Calculated properties

* Hf2ZrNbN4 [P-6m2, hexagonal], (11-20) facet, 6.2 Å slab: PBEsol surface energy γ 2.65 J/m^2
* HgZnTe2 [P2, monoclinic], Li_Zn (site 2 of 2), 1 out of 6: r2SCAN a-axis length 6.328 Å, cell length b 6.330 Å, unit cell dimension c 10.01 Å, ⟨dNN⟩ (dopant site, 4-fold coordination) 2.695 Å, per-atom volume change ΔV/V0 -0.048 %
* ScV4Ru5 [P4/mmm, tetragonal], (110) facet, 6.4 Å slab: HISS (remark: doubtful: it includes the strain energy of another functional's geometry) surface energy γ 2.48 J/m^2
* RuCu8Al3 [P3m1, trigonal]: r2SCAN a-axis length 4.112 Å, unit cell dimension c 10.05 Å
* Ti5Ru [P4/mmm, tetragonal]: r2SCAN average volume per atom 16.4 Å³/atom
* PdHg [P2_13, cubic], (001) facet, 13.0 Å slab: MS-PBEl electronic density of states near the Fermi level (within about 0.2 eV) 0.316 states/eV per atom
* Fe2Ni9Cu [P4/mmm], neutral H interstitial, 48-atom cell: PBEsol greatest distance moved by any host atom 0.046 Å
* Sc6As5Se [C2/m, monoclinic], Sc_i (q = 0), simulation box of 36 atoms: r2SCAN+rVV10 electronic density of states near the Fermi level (within about 0.4 eV) 0.367 states/eV per atom
* Ti3W4, film with its surfaces parallel to the (0001) planes, t_film ≈ 13 Å, surface ∥ parent {111}_cubic: HSE06 electronic density of states near the Fermi level (within about 0.2 eV) 0.459 states/eV per atom
* Hf4ZrCN4 [I4mm, tetragonal], V_C (q = 0), vs. pure elements, 50 atoms/cell: AM05 (remark: doubtful: it includes the strain energy of another functional's geometry) defect formation enthalpy ΔHf 1.83 eV
* HfZrS3Se [C2/m, monoclinic], 2D sheet, 1L: WC ionization potential (IP) 6.08 eV
* Ir2Ni4In2C [P4/mmm, tetragonal], In_Ir (q = 0), vs. pure elements, 36 atoms/cell: HSE06 (remark: doubtful: it includes the strain energy of another functional's geometry) defect formation enthalpy ΔHf 1.57 eV
* BeHg5Te6 [Cm], Au substituting for Hg (site 1 of 3), 1 in 15: HSE06 calculated widest DOS gap near the Fermi level EF 0.343 eV, calculated electronic gap between occupied and empty levels 0.000 eV
* ZnCd5Se3TeS2 [Pm, monoclinic]: PBEsol longitudinal acoustic velocity (polycrystalline average) 3.757 km/s, vt (polycrystal) 1.768 km/s, θD from elastic constants 197.9 K
* Mg3Ni8Sn [Cm, monoclinic]: r2SCAN electronic density of states near the Fermi level (within about 0.4 eV) 0.920 states/eV per atom
* Cs4Cu2SbBi [Amm2, orthorhombic]: PBEsol formation energy -0.25 eV per atom
* SrLa4 [I4/mmm]: PBEsol (remark: without LO-TO splitting) highest Γ-point phonon frequency 96 cm-1
* In2Ga2S3Se3 [R3, rhombohedral]: PBEsol C33 107.7 GPa, C44 11.61 GPa, νH 0.385
* Rh2AgSi [P4/mmm], (110) surface, 8.1 Å film: SCAN+rVV10 electronic density of states near the Fermi level (within about 0.2 eV) 0.706 states/eV per atom
* AlB7Sb8 [Imm2, orthorhombic]: HSEsol harmonic average of the effective mass of holes over crystal directions 0.254 mₑ
* orthorhombic SiP2 [Pnma, orthorhombic]: LDA harmonic average of the effective mass of holes over crystal directions 0.678 mₑ
* MgSn2Sb2 [Cmc2_1, orthorhombic], (010) facet, 8.6 Å slab: r2SCAN+SOC (remark: doubtful: it includes the strain energy of another functional's geometry) surface energy γ 0.23 J/m^2
* Y5IrRhO12 [C2]: r2SCAN (remark: doubtful: so small a gap may close between the k-points) calculated Eg 0.07 eV
* IrN2 [P2_1/c, monoclinic]: SCAN (remark: doubtful: it includes the strain energy of another functional's geometry) formation energy 0.32 eV per atom